First-principles data

tetragonal (P4mm) PbTiO3(001) sandwiched between short-circuited Pt(001) electrodes, single-domain TiO2-terminated slab at -2% biaxial misfit strain, 17 cation layers thick, fcc Pt constrained to the slab's in-plane lattice, abrupt contacts
functional: TASK on r²SCAN+rVV10 geometries
remark: the same calculation in HSE06 missed its lab check
electron barrier (interface that the polarization points away from): 1.50 eV
electron barrier (interface that the polarization points toward): 1.66 eV
hole barrier (interface that the polarization points away from): 1.11 eV
hole barrier (interface that the polarization points toward): 0.95 eV

(0001)-oriented wurtzite-type Al0.67Sc0.33N between Ru(0001) electrodes at zero bias, thickness: 6 cation planes, alloy ordering: zigzag chains of the minority cation, electrodes: hcp Ru strained to the film, model: abrupt, single-domain
functional: RPBE on r²SCAN+rVV10 geometries
remark: the same calculation in HSE06 missed its lab check; the film is so thin that its interfaces distort its middle
electron barrier (interface that the polarization points away from): 1.10 eV
electron barrier (interface that the polarization points toward): 1.58 eV
hole barrier (interface that the polarization points away from): 1.80 eV
hole barrier (interface that the polarization points toward): 1.31 eV

(111)-oriented polar orthorhombic Hf0.5Zr0.5O2 (space group Pca2_1) between short-circuited (0001)-oriented ruthenium electrodes, 6 cation layers, ordered alloy, hcp Ru strained to match the film, abrupt interfaces, single domain, P referenced to cubic fluorite, 1/4 extra O per outermost cation at the top interface, P pointing away from that interface
functional: PBEsol with a finer k-mesh on r²SCAN+rVV10 geometries
remark: the same calculation in HSE06 missed its lab check
electron barrier (interface that the polarization points away from): 1.65 eV
electron barrier (interface that the polarization points toward): 1.75 eV
hole barrier (interface that the polarization points away from): 2.36 eV
hole barrier (interface that the polarization points toward): 2.25 eV

polar Pca2_1 Hf0.5Zr0.5O2(001) slab between the Ta faces of two TaN(111) electrodes shorted together, 6 cation layers, ordered alloy, rock-salt TaN strained to match the film, abrupt interfaces, single domain, polarization referenced to cubic fluorite
functional: RPBE on r²SCAN+rVV10 geometries
remark: the same calculation in HSE06 missed its lab check; the film is so thin that its interfaces distort its middle; an electrode reconstructed
electron barrier (interface that the polarization points away from): 0.93 eV
electron barrier (interface that the polarization points toward): 1.48 eV
hole barrier (interface that the polarization points away from): 3.29 eV
hole barrier (interface that the polarization points toward): 2.73 eV